Simulation summary

Ca₂Pd₂Pt₂As₃ [I-4m2] was studied in r²SCAN, where its ρ × λ (worst axis) equals 48.5 ×10⁻¹⁶ Ω m².

Within r²SCAN, SrCu₈P₄ [I4/m] is found to have a ρ × λ (worst axis) of 31.5 ×10⁻¹⁶ Ω m².

Within r²SCAN, Zr₅Si₂As₂ [Cmce] is found to have a ρ × λ (worst axis) of 56.1 ×10⁻¹⁶ Ω m².

Within r²SCAN, YCo₄Si [P-6m2] is found to have a ρ × λ (worst axis) of 13.3 ×10⁻¹⁶ Ω m² and a spin polarization of the current of 54 %.

Within r²SCAN, YNi₄Si [Cmmm] is found to have a ρ × λ (worst axis) of 15.1 ×10⁻¹⁶ Ω m².

Y₂Fe₁₇C₃ [R-3m] was studied in r²SCAN, where its ρ × λ (worst axis) equals 26.6 ×10⁻¹⁶ Ω m² and its spin polarization of the current equals 52 %.

Within r²SCAN, VMoP [Pnma] is found to have a ρ × λ (worst axis) of 16.4 ×10⁻¹⁶ Ω m².

Within r²SCAN, SrNi₂RuGa₄ [R-3m] is found to have a ρ × λ (worst axis) of 75.4 ×10⁻¹⁶ Ω m².

AuSn5Se4 [I4/mmm] was studied in r2SCAN+rVV10, where its ρ × λ (worst axis) equals 31.0 ×10⁻¹⁶ Ω m².

CeRhPbH2 [P63/mmc] was studied in r²SCAN, where its ρ × λ (worst axis) equals 23.8 ×10⁻¹⁶ Ω m² and its spin polarization of the current equals 0.0 %.

TiNbGe₂As₂ [P4mm] was studied in r²SCAN, where its ρ × λ (worst axis) equals 59.5 ×10⁻¹⁶ Ω m².

Within r²SCAN, Ca₂Zn₇In [P-4m2] is found to have a ρ × λ (worst axis) of 14.0 ×10⁻¹⁶ Ω m².

Within r²SCAN, Ca₂CuAu₄Si₃ [P-4m2] is found to have a ρ × λ (worst axis) of 25.5 ×10⁻¹⁶ Ω m².

Within r2SCAN+rVV10, BaLa₄Se₅ [C2/m] is found to have a ρ × λ (worst axis) of 25.6 ×10⁻¹⁶ Ω m².

TaNiPd6 [I4/mmm] was studied in r²SCAN, where its ρ × λ (worst axis) equals 18.8 ×10⁻¹⁶ Ω m².

NiPt₂Au [P4/mmm] was studied in r²SCAN, where its ρ × λ (worst axis) equals 10.5 ×10⁻¹⁶ Ω m² and its spin polarization of the current equals 32 %.